First-principles data

At the optPBE-vdW level, ordered BiSbS0.5Se0.5Te2 (Cm) (ε_[001] = -1%, uniaxial) shows an E(ε) − E(0) of 0.503 meV per atom and a uniaxial stress (tension positive) of -0.489 GPa.